An O atom (bonded to 2 In, 1 Ga and 1 Zn; 3.47 Å from the defect) at an O vacancy (charge 0; the missing O was bonded to 2 In and 1 Ga; nearest metals In at 1.6 Å, Ga at 1.7 Å, In at 2.4 Å, Zn at 3.3 Å and In at 3.6 Å) in amorphous In-Ga-Zn-O (In:Ga:Zn = 5:1:6) was studied in LAK on r²SCAN geometries (remark: such values missed their lab check; a learned potential made the glass; it may ionize in a larger cell), where its ¹⁷O quadrupolar coupling constant C_Q equals 1.73 MHz. Within r²SCAN+rVV10, the reaction O-SiH3* + MeNH2 → O-SiH2(NHMe)* + H2 (co-reactant's ligand exchange; following O-H* + SiH3(NiPr2) → O-SiH3* + HNiPr2; the grafted Si is bonded to one O of the surface) on (101) face of α-cristobalite (SiO₂) bearing 4.9 single silanols (≡Si–OH) per square nanometre (computational cell spanning 1.63 nm^2) (remark: this method missed its lab check on barriers; a higher saddle may lie on the way) is found to have a ΔE‡ relative to the adsorbed reactants of 1.25 eV, a TS energy relative to isolated reactants of 0.35 eV and a reverse barrier from the adsorbed products of 1.25 eV. An ordered monolayer of the phosphonic acid C4H11O3P (R-PO(OH)2 → RPO3* + H2, R = butyl) on bare Al(111) (4.84 molecules per nm², 1 per cell) was studied in optB88-vdW on rev-vdW-DF2 geometries (remark: not checked against measurements; noisy by about 0.05 eV), where its WF of the uncoated surface equals 4.26 eV. Within PBE0-D3(BJ) on r²SCAN+rVV10 geometries, the reaction Si-O + CH3OH → Si-OCH3 + H-O of one molecule with one Si-O bond in amorphous SiO₂ with one OH group per six Si atoms (Si₃₆O₇₅H₆ model) (one site picked for a low-lying product, d(Si–O) = 1.61 Å, ∠Si–O–Si = 141°, attacked Si bound to 4 O, leaving O to 2 Si) (remark: barely checked against measurements; the glass is a bond-switching model; probably about 0.2 eV too low, to judge by coupled cluster on molecules) is found to have a relative TS energy ΔETS (w.r.t. the gas-phase reactant and guest-free glass) of 0.63 eV and an Ea (from the molecule's lowest state next to the bond) of 0.86 eV. Within rev-vdW-DF2, the band of the O-H stretch of hydrogen-bonded OH bonded to Ga and In (one mode per cell) at the reacting site after the step O-MoO2Cl* + H2O → O-MoO2(OH)* + HCl (earlier: MoO2Cl2 binds at O-H and loses Cl as HCl) on amorphous InGaZnO₄ with 6.9 OH/nm² (slab model with a cell area of 1.2 nm²) (remark: such values missed their lab check in r2SCAN+rVV10; one small patch, and a learned potential made the glass; the product may have lower forms) is found to have an ω_harm of 3433 cm-1. the reaction CuI* → Cu* + I* on Al-terminated θ-CuAl₂(001) precovered with 15.7 Al per nm² (periodic surface cell of 1.46 square nanometres) was studied in harmonic transition-state theory on r²SCAN+rVV10//rev-vdW-DF2 (remark: the same calculation in rev-vdW-DF2 missed its lab check on clean surfaces' barriers; the surface itself rearranges; an adsorbed state may be short-lived), where its log10 of the backward rate constant in site⁻¹ s⁻¹ at 300 °C and unit coverages equals 10.9. an O vacancy with added 2 H near the interface of amorphous HfO2 on amorphous SiO2 (1.5 Å into the amorphous SiO2 from interface 1) was studied in r2SCAN (remark: one site in one model; not checked against measurements), where its H binding energy, positive when bound, referenced to 2 separate H_i 4.0 Å into a-SiO₂, EF at mid-gap of a-HfO₂ equals 2.29 eV. The removal of one surface atom as PdF2(g) on clean Pd(111) surface after uptake of 15.3 F atoms/nm² (in-plane supercell area: 0.79 nm2) was studied in RPBE//r²SCAN+rVV10 (remark: not checked against measurements; a rebuilt layer, which a real surface needn't reach; an upper bound; its electronic state is in doubt; r2SCAN+rVV10's magnetism here may be an artefact), where its ΔE_removal at the most favorable site found, with any ligands drawn from the surface equals 1.62 eV. Pt_As in monoclinic As₂Se₃ (Wyckoff position 4e, coordinated by 3 Se at 2.42 Å on average) was studied in DD-RSH-CAM (remark: spin-orbit coupling matters here, and is left out; less sure for a partly filled d or f shell), where its E(+1/0) - E_VBM equals 0.59 eV, its E_CBM - E(+1/0) equals 1.57 eV, its E(0/-1) - E_VBM equals 1.28 eV and its E_CBM - E(0/-1) equals 0.87 eV. orthorhombic antipolar ZrO₂ (space group No. 61, Pbca) containing gallium on 12.5% of its cation sites and charge-balancing oxygen vacancies on 3.12% of its O sites (in-plane lattice fixed to the polar phase's (001) plane at +2% biaxial strain, most stable orientation of this phase, one Zr₂₈Ga₄O₆₂ special quasirandom structure) was studied in HSE06 on r²SCAN+rVV10 geometries (remark: not checked against measurements), where its energy relative to the monoclinic film equals 107.4 meV per formula unit. Be_Al in NbAl₃ [I4/mmm] (lowest-energy inequivalent site, rich limits bounded by the elemental phases or spontaneous vacancy formation, competing compounds not considered) was studied in r2SCAN (remark: not checked against measurements), where its solution energy of Be under Nb-rich conditions, relative to bulk Be equals 0.14 eV and its solution energy of Be under Al-rich conditions, relative to bulk Be equals 0.78 eV. Within r2SCAN, an O atom (bonded to 3 In and 1 Zn; 3.22 Å from the defect) at an O vacancy (charge +2; the missing O was bonded to 2 In, 1 Ga and 1 Zn; nearest metals Ga at 1.6 Å, Zn at 1.9 Å, In at 2.5 Å, In at 2.7 Å and In at 3.3 Å) in amorphous In-Ga-Zn-O (In:Ga:Zn = 2:1:2) (remark: not checked against measurements; a learned potential made the glass; includes a lasting rearrangement of the glass; without the cell's charged background, about 0.2 eV higher per unit of positive charge; with the core hole its sign may differ) is found to have an O 1s XPS binding energy shift (initial-state approximation) referenced to the mean of all O sites in the defect-free film of 0.65 eV and an initial-state oxygen 1s core-electron binding energy minus that of the same atom without the defect of 0.18 eV. the second transition state in the aqueous oxidation of the Si-H bond of Si(SiH3)F2-H (a cluster model of silicon) by H2O2 with HCl (3 further explicit waters, etchant at 1 mol/L, its parts already together, multistep oxidation; at this point: Si-O forms, H-O forms, Si-H breaks, O-O breaks and H transfer) was studied in ωB97M-V/SMD//B3LYP-D4, where its WBI(Si–H_leaving) equals 0.61, its partial charge on the central Si from IAO population analysis equals 1.40 e, its leaving-hydrogen IAO charge equals -0.12 e and its Wiberg bond index of the forming Si–O bond equals 0.05. Within HSE06 ΔSCF on r²SCAN+rVV10 geometries, a C atom (in C11H25HfN3; bonded to H, 2 C and Hf; one of 5 alike) of reacted HfCp(NMe2)3 (turned into C11H25HfN3 (with H2 from the slab, on O)) on OH-covered β-Ga₂O₃(010) (terminal hydroxyl density 5.8 nm⁻², bridging hydroxyl density 5.8 nm⁻²) (surface coverage 0.73 nm⁻²) (remark: not checked against measurements; other products may be lower) is found to have a C 1s core-level shift with respect to C bound to H, 2 C and Hf in gas-phase CpHf(NMe2)3 of 0.07 eV. Within r2SCAN, an O atom (bonded to 2 Ga and 1 Zn; to 2 Ga and 2 Zn without the defect; 3.24 Å from the defect) at an O vacancy (charge 0; the missing O was bonded to 1 Ga and 3 Zn; nearest metals Zn at 1.7 Å, Zn at 1.7 Å, Zn at 1.9 Å, Ga at 2.1 Å and Ga at 3.3 Å) in amorphous In-Ga-Zn-O (In:Ga:Zn = 1:3:6) (remark: not checked against measurements; a learned potential made the glass; with the core hole its sign may differ) is found to have an O 1s XPS binding energy shift (initial-state approximation) referenced to the mean of all O sites in the defect-free film of -0.02 eV and an initial-state oxygen 1s core-electron binding energy minus that of the same atom without the defect of -0.06 eV. Within rev-vdW-DF2 with HSE06 band edges, Ir on Y's site in rhombohedral YOF [R-3m] (with the pure elements as reservoirs) (remark: not checked against measurements) is found to have an energy of defect formation with the Fermi level at the gap centre of 10.73 eV and a most stable charge state with the Fermi level at midgap of -1 e. A C atom (in C4H11NSi; bonded to 2 H, N and C) of reacted SiH3(NEt2) (split into C4H11NSi (on Mo) and 2 × H (on Mo)) on pristine Mo(110) (surface coverage 0.89 nm⁻²) was studied in RPBE ΔSCF on r²SCAN+rVV10 geometries (remark: its lab check passed, but had no case like this; other products may be lower), where its binding energy of the C 1s photoemission line (zero at the Fermi level, calibrated using one measured line) equals 285.83 eV. Within optB88-vdW//rev-vdW-DF2, the reaction COH* → CO* + H* on Al/Cu-terminated η2-CuAl(001) (axes b < c < a) (remark: the same calculation in rev-vdW-DF2 missed its lab check) is found to have an Ea from the adsorbed reactant of 0.74 eV. Within PBE0-D3(BJ)/SMD//B3LYP-D4, Si–N hydrolysis at SiF₂-NH in cyclic SiF₂NH(SiH₂NH)₃ (silicon nitride cluster model, aq, H₃PO₄-assisted) (with 3 extra explicit water molecules and 1 M etchant, via an associative route) (remark: this method missed its lab check; the change with temperature is unreliable; ωB97M-V's Si-N barriers are far below those from measured etch rates) is found to have a log10 of the Eyring rate constant per bond (s⁻¹) at 80 °C and 1 M etchant of 2.0 and a log10 of the Eyring rate constant per bond (s⁻¹) at 160 °C and 1 M etchant of 4.1. Within HSE06, Au on Si's site next to interstitial Li in diamond cubic Si [Fd-3m] (charge 0, spin 1, about C3v symmetry, nucleus: Si with 4 Si at 2.35 to 2.36 Å, 3.84 Å from the atom with the most spin, mean of 6 alike) (remark: the ground state is unsure) is found to have an integrated spin magnetization in the atom's Voronoi volume of 0.036 electrons, a s contribution to the site's PAW-sphere spin magnetisation of 0.001 electrons, an integrated p spin density inside the atomic PAW sphere of 0.009 electrons and an integrated d spin density inside the atomic PAW sphere of 0.004 electrons. Within r2SCAN, monoclinic (P21/c) Hf0.5Zr0.5O2 with Lu on 6.25% of the cation sites and compensating vacancies on 1.56% of the O sites (clamped to the polar phase's (111) plane at +2% biaxial strain, in its own lowest orientation, one quasi-random Hf15Zr15Lu2O63 cell) (remark: not checked against measurements) is found to have an energy relative to the polar orthorhombic Pca2_1 film of -10.2 meV per formula unit. Within rev-vdW-DF2, the reaction Cu(hfac)(cod)(g) + 1/2 H2(g) → Cu(s) + Hhfac(g) + cod(g) (Hhfac: hexafluoroacetylacetone (enol), cod: 1,5-cyclooctadiene, hfac: hexafluoroacetylacetonate) (remark: this method missed its lab check, putting depositions too far uphill) is found to have a ΔE_elec of reaction of -0.02 eV, a ΔG at 200 °C with each gas at 1 bar of -0.49 eV, a ΔG at 300 °C with each gas at 1 bar of -0.60 eV and a ΔG at 400 °C with each gas at 1 bar of -0.70 eV. Within harmonic transition-state theory on optB88-vdW//rev-vdW-DF2, the surface reaction SiH₂Cl₂* → SiHCl₂* + H* on CsCl-type RuSi (110), Ru/Si-terminated, carrying 14.4 Si per nm² beforehand (periodic surface cell of 0.97 square nanometres) (remark: the same calculation in rev-vdW-DF2 missed its lab check on clean surfaces' barriers; the surface itself rearranges) is found to have a log10 of the backward rate constant in site⁻¹ s⁻¹ at 300 °C and unit coverages of 1.4. Within PBEsol, diffusion of the pair of substitutional Cl and a vacancy on Al sites along the Σ11 (113)[1-10] symmetric tilt grain boundary in L12 Al3Sc (remark: not checked against measurements) is found to have a defect formation energy at the boundary minus that of the same defect in bulk Al₃Sc of -0.89 eV. The Cl_O–Ga_Zr center in monoclinic ZrO₂ (charge +1, spin 1/2, on the O site with 3 Zr at a mean 2.09 Å, about C1 symmetry, nucleus: Zr with 7 O at 2.06 to 2.37 Å, 2.11 Å from the atom with the most spin) was studied in r²SCAN on HSE06 geometries (remark: this charge is never the stable one; the isotropic part is numerically unsure by about 3 MHz; the isotropic part lacks core polarization; in a test radical the isotropic part was over 25% off the all-electron value), where its ⁹¹Zr Fermi contact term A_iso equals 9.52 MHz. Within r2SCAN, a Zn atom (bonded to 4 O; 2.89 Å from the defect) at interstitial H (charge -1; as H on metal; nearest metals Zn at 1.7 Å, In at 1.9 Å, Zn at 2.2 Å, In at 2.5 Å and Zn at 2.9 Å) in amorphous indium-zinc oxide (1:3 In:Zn) (remark: not checked against measurements; a learned potential made the glass; usually not the lowest form at this charge; without the cell's charged background, about 0.2 eV higher per unit of positive charge; with the core hole its sign may differ) is found to have a Zn 1s XPS binding energy shift (initial-state approximation) referenced to the mean of all Zn sites in the defect-free film of -0.26 eV and an initial-state zinc 1s core-electron binding energy minus that of the same atom without the defect of -0.07 eV. a lone Mg adatom on an octahedrally coordinated (1T) PtSe₂ monolayer was studied in rev-vdW-DF2 (remark: the same calculation in r2SCAN+rVV10 missed its lab check on metal adatoms), where its E_ads (vs. isolated atom, negative = bound) equals -0.807 eV. CH₂CCH(CH₂)O* + O* → CH₂CH(O)CCH* + OH* on Rh(100) was studied in rev-vdW-DF2 (remark: a lower path, on which other bonds change too, may exist), where its stretched C-H bond length in the TS geometry (bond breaking) equals 1.36 Å, its H-O bond length in the transition state (forming bond) equals 1.27 Å, its abs(ν_imag) at the TS, rigid slab equals 1510 cm-1, its net Bader charge of the adsorbate at the transition state equals -1.42 e and its zero-point energy contribution to the forward activation barrier equals -0.11 eV. Within rev-vdW-DF2, the reaction Ir(MeCp)(chd)* → Ir(cyclo[C(CH2)CHCHCHCH])(chd)* + H* on Ir(111) precovered with 5.6 CO per nm² (1.61 nm² cell, chd: 1,3-cyclohexadiene) is found to have a stretched C-H bond length in the TS geometry (bond breaking) of 1.46 Å, an abs(ν_imag) at the TS, rigid slab of 834 cm-1, a net Bader charge of the adsorbate at the transition state of 0.42 e and a zero-point energy contribution to the forward activation barrier of -0.14 eV. Within HSE06 on r²SCAN geometries, the recoil ejection of F from the surface of rearranged form of fluorinated wurtzite ZnO(10-10), with F (F atom 1.93 Å below the topmost atom, with 3 F-Zn bonds to the surface, recoil along the outward surface normal, 1.34 nm² cell, 0 K) (remark: not checked against measurements) is found to have an energy cost of removing a neutral fluorine atom with all atomic positions fixed of 6.08 eV. Within ωB97M-V//r²SCAN+rVV10, a neutral N atom on Sb's site in clean (110)-oriented AlSb surface (1.61 nm² simulation cell) (remark: r2SCAN+rVV10 missed its lab check) is found to have a total-energy difference E_surface layer − E_6th layer of -1.02 eV, an E_seg(6→2), negative = favourable of -0.65 eV and an E_seg (layer 6 → layer 3), negative if favorable of 0.03 eV. Within rev-vdW-DF2, B* on Sc-terminated ScSi(010) (axes c < a < b, 1.7 B atoms/nm², most stable site) (remark: this method missed its lab check on pure metals) is found to have a binding energy of B to the surface with respect to gaseous BH₃ minus 3/2 H₂ (negative when exothermic) of 0.62 eV.